DFT results

When Mg+Mo co-substituted AlN in the zinc blende structure (cation site fractions: Mg 37.5%, Mo 12.5%) (unstressed, disorder represented by a single Al24Mg18Mo6N48 quasirandom cell) is calculated with r²SCAN+rVV10, the cell volume per cation is 23.35 Å³. We ran r²SCAN+rVV10 on indium-doped HfO2, antipolar orthorhombic phase (Pbca), 6.25% of cation sites doped, 1.56% of oxygen sites vacant as compensation (polar-phase (001) in-plane lattice, ε_∥ = +2%, this phase in its lowest-energy epitaxial orientation, single quasirandom Hf30In2O63 supercell) and found that its cell volume per cation is 33.73 Å³ and its half the trace of the in-plane stress tensor (tensile positive) is 7.5 GPa. When polar orthorhombic (Pca21) HfO2 with La on 6.25% of the cation sites and compensating vacancies on 1.56% of the O sites ((111) film, -1% biaxial strain, Hf30La2O63 SQS cell, homogeneous polarization switching via Pbcm with O crossing the cation planes) is calculated with r²SCAN+rVV10, the volume per cation site at the transition state is 32.91 Å³ and the computed bandgap (at the transition state) is 3.9 eV. When polar orthorhombic (Pca21) ZrO2 with Ge on 3.12% of the cation sites and Ti on 3.12% of the cation sites (stress-free, one quasi-random Zr30GeTiO64 cell, lowest unconstrained path found for polarization reversal in 32 formula units) is calculated with r²SCAN+rVV10, the volume per cation site at the transition state is 33.90 Å³ and the computed bandgap (at the transition state) is 3.7 eV.